Simulation summary

Compound  Symmetry  Theory  Result
CsMg<sub>4</sub>P<sub>2</sub>As  P4/mmm  optB88-vdW  V/N 26.0 Å3/atom
MoAg<sub>3</sub>  Pmmm  LDA (VWN)  DOS near E<sub>F</sub> (about ±0.2 eV) 0.724 states/eV per atom